Calculated properties

| formula | functional | remark | dielectric film density [g cm⁻³] | relative permittivity of the insulating film at optical frequencies |
|---|---|---|---|---|
| a-Sm0.7Si0.3O1.65/4H-SiC insulator-semiconductor interface | r²SCAN | a learned potential made the glass | 5.885 | 3.447 |